First-principles data

Calculations on Re on the Al site (Re_Al) in AlN (S = 5/2 center, net charge -1, symmetry ~C3v) with HSE06 hybrid DFT yield a net spin on all the Al atoms of 0.49 electrons, a net spin on all the N atoms of 1.06 electrons and a net spin on all the Re atoms of 3.45 electrons.

With DD-PBE0 on HSE06 geometries, we obtain for F on the O site neighboring Hf on the Al site (F_O–Hf_Al) in alpha-Al2O3 (+1 charge state, S = 1/2, symmetry close to C1) a net spin on all the Al atoms of 0.14 electrons, a net spin on all the F atoms of 0.10 electrons, a net spin on all the Hf atoms of 0.54 electrons and a net spin on all the O atoms of 0.21 electrons.

Calculations on Al on Mg's site next to interstitial H in MgO (Fm-3m) (charge +1, spin 1/2, about Cs symmetry) with r2SCAN on HSE06 geometries (remark: this charge is never the stable one) yield a net spin on all the Al atoms of 0.00 electrons, a net spin on all the H atoms of 0.49 electrons, a net spin on all the Mg atoms of 0.02 electrons and a net spin on all the O atoms of 0.48 electrons.

With r2SCAN on HSE06 geometries, we obtain for Al on the Y site neighboring an interstitial H atom (Al_Y–H_i) in C-type Y2O3 (defect charge 0, S = 1/2, Y position (6 × O, d_avg = 2.28 Å), ~C1 point symmetry) (remark: this charge is never the stable one) a net spin on all the Al atoms of 0.00 electrons, a net spin on all the H atoms of 0.53 electrons, a net spin on all the O atoms of 0.45 electrons and a net spin on all the Y atoms of 0.02 electrons.

Calculations on Al on Si's site next to Cl on C's site in 4H-SiC (P63mc) (4H polytype, charge -1, spin 1/2, on the hexagonal site of C and the quasi-cubic site of Si, about C1 symmetry) with DD-PBE0 on HSE06 geometries yield a net spin on all the Al atoms of 0.00 electrons, a net spin on all the C atoms of 0.30 electrons, a net spin on all the Cl atoms of 0.02 electrons and a net spin on all the Si atoms of 0.69 electrons.

Calculations on Al on the Ga site neighboring Li on the Ga site (Al_Ga–Li_Ga) in monoclinic Ga2O3 (net charge +1, electron spin 3/2, host Ga sites with 4 bonds to O averaging 1.84 Å and 6 averaging 2.00 Å, symmetry close to C1) with r2SCAN on HSE06 geometries (remark: the ground state is unsure) yield a net spin on all the Al atoms of -0.01 electrons, a net spin on all the Ga atoms of -0.06 electrons, a net spin on all the Li atoms of -0.01 electrons and a net spin on all the O atoms of 3.07 electrons.

With HSE06 hybrid DFT, we obtain for Al on the Si site neighboring P on the Si site (Al_Si–P_Si) in zircon-type ZrSiO4 (q = +1, S = 1/2, approximate Cs symmetry) a net spin on all the Al atoms of -0.01 electrons, a net spin on all the O atoms of 1.03 electrons, a net spin on all the P atoms of 0.00 electrons, a net spin on all the Si atoms of 0.00 electrons and a net spin on all the Zr atoms of -0.02 electrons.

With PBEsol on HSE06 geometries, we obtain for Al on the Zr site neighboring Sc on the Hf site (Al_Zr–Sc_Hf) in ZrHfO4 (#7) (polar orthorhombic phase, alternating Hf/Zr (001) layers, charge state -1, S = 1/2, approximately C1 symmetry) (remark: this charge is never the stable one) a net spin on all the Al atoms of -0.01 electrons, a net spin on all the Hf atoms of 0.00 electrons, a net spin on all the O atoms of 1.03 electrons, a net spin on all the Sc atoms of -0.01 electrons and a net spin on all the Zr atoms of -0.01 electrons.

Calculations on Al on the B site neighboring antisite N on the B sublattice (Al_B–N_B) in h-BN (charge state -1, total spin S = 1/2, near-C1 symmetry, experimental lattice constants) with HSE06 hybrid DFT (remark: this charge is never the stable one; a lower, rearranged state exists) yield a net spin on all the Al atoms of 0.25 electrons, a net spin on all the B atoms of 0.47 electrons and a net spin on all the N atoms of 0.28 electrons.

Calculations on Al on the Hf site neighboring an interstitial Cu atom (Al_Hf–Cu_i) in monoclinic HfO2 (+3 charge state, S = 1/2, symmetry close to C1) with DD-PBE0 on HSE06 geometries yield a net spin on all the Al atoms of 0.00 electrons, a net spin on all the Cu atoms of 0.00 electrons, a net spin on all the Hf atoms of -0.03 electrons and a net spin on all the O atoms of 1.03 electrons.

Calculations on Al on the In site neighboring Al on the In site (Al_In–Al_In) in bixbyite In2O3 (#206) (net charge +1, electron spin 1/2, host In sites with 6 bonds to O averaging 2.18 Å and 6 averaging 2.19 Å, symmetry close to C1) with DD-PBE0 on HSE06 geometries yield a net spin on all the Al atoms of -0.01 electrons, a net spin on all the In atoms of -0.01 electrons and a net spin on all the O atoms of 1.03 electrons.

With r2SCAN on HSE06 geometries, we obtain for Al on Ge's site next to a vacancy of O in alpha-quartz GeO2 (P3121) (charge 0, spin 1/2, about C1 symmetry) a net spin on all the Al atoms of 0.00 electrons, a net spin on all the Ge atoms of 0.63 electrons and a net spin on all the O atoms of 0.37 electrons.

With HSE06 hybrid DFT, we obtain for Al on the Sn site neighboring F on the O site (Al_Sn–F_O) in tetragonal rutile SnO2 (q = +1, S = 1/2, approximate Cs symmetry) a net spin on all the Al atoms of -0.01 electrons, a net spin on all the F atoms of 0.00 electrons, a net spin on all the O atoms of 1.02 electrons and a net spin on all the Sn atoms of -0.01 electrons.

With HSE06 hybrid DFT, we obtain for Al on the Si site neighboring Y on the Hf site (Al_Si–Y_Hf) in hafnon (HfSiO4) (q = -1, S = 1/2, approximate Cs symmetry) a net spin on all the Al atoms of -0.01 electrons, a net spin on all the Hf atoms of -0.01 electrons, a net spin on all the O atoms of 1.02 electrons, a net spin on all the Si atoms of 0.00 electrons and a net spin on all the Y atoms of 0.00 electrons.

Calculations on a substitutional Al impurity neighboring a C self-interstitial (Al_C–C_i) in cubic diamond (C) (q = -2, S = 1/2, approximate Cs symmetry) with PBEsol on HSE06 geometries yield a net spin on all the Al atoms of 0.00 electrons and a net spin on all the C atoms of 1.00 electrons.

Calculations on Al on Si's site next to Al on Si's site in beta-Si3N4 (P63/m) (charge -1, spin 1/2, about Cs symmetry) with HSE06 hybrid DFT yield a net spin on all the Al atoms of 0.00 electrons, a net spin on all the N atoms of 1.00 electrons and a net spin on all the Si atoms of 0.01 electrons.

Calculations on a substitutional Al impurity neighboring a substitutional Te impurity (Al_Si–Te_Si) in Si (S = 1/2 center, net charge 0, symmetry ~C3v) with HSE06 hybrid DFT (remark: the cell is far too small for this state) yield a net spin on all the Al atoms of 0.02 electrons, a net spin on all the Si atoms of 0.96 electrons and a net spin on all the Te atoms of 0.03 electrons.